Computed values

r2SCAN+rVV10 run on TiTe₃ (P2₁/m) (remark: doubtful: it includes the strain energy of another functional's geometry) finished: enthalpy of formation = -0.6 eV atom⁻¹
DFT-r2SCAN run on Zr4Fe7Ge6 (Im-3m), +3% biaxial strain in the (001) plane finished: theoretical density = 7.423 g cm⁻³, average nearest-neighbour interatomic distance = 2.591 Å, d_min(Fe–first shell) = 2.492 Å, maximum first-shell bond length around iron = 2.562 Å, out-of-plane strain normal to (001) = -3.692 %
SevenNet-0 (machine-learned potential) run on RuCoNi (P3m1) finished: enthalpy of formation = 0.1 eV atom⁻¹
r2SCANh run on BeMg7S6Se2 (P3m1) finished: theoretical minimum vertical band gap = 3.926 eV
r2SCAN+D3(BJ) run on Au₂ClF₃ (C2), +3.6% shear strain between [001] and [010] finished: theoretical E_gap = 0.2 eV
WC run on Fe₄PtNi₃ (C2/m) (remark: doubtful: it includes the strain energy of another functional's geometry) finished: enthalpy of formation = -0.1 eV atom⁻¹
DFT-HSE06 run on ZnLuAlSe₄ (I4̄) finished: theoretical minimum vertical band gap = 3.632 eV, orientationally averaged effective hole mass (harmonic average) = 1.529 m_e
DFT-PBEsol run on Zr₆TiV₃Ag₂ (I4mm) (remark: doubtful) finished: volume = 19 Å3/atom